crystal	symmetry	system	theory	remark	formation energy [eV per atom]	lab value
B4N3P	R-3m	isolated sheet, 1 layer	PBE+D3	doubtful: it includes the strain energy of another functional's geometry	-0.71	-
RuCuAl4	R-3m	-	PBEsol	-	-0.24	-
AlB2-type TiB2	P6/mmm	-	PBEsol	-	-1.13	formation enthalpy = -323.8 kJ/mol (298 K)
K3Zn2HgSb3	R32	-	revPBE+D3(BJ)	-	-0.30	-
RuAl2	I4/mmm	-	PBEsol	doubtful: it includes the strain energy of another functional's geometry	-0.65	-
TaS2 (tantalum disulphide)	R-3m	isolated sheet, 1 layer	RPBE	doubtful: it includes the strain energy of another functional's geometry	-1.03	-
ordered Al0.25In0.75Sb	P-43m	-	PBEsol	-	-0.08	-
PtNiSi2	Pmn21	-	PBE	-	-0.58	-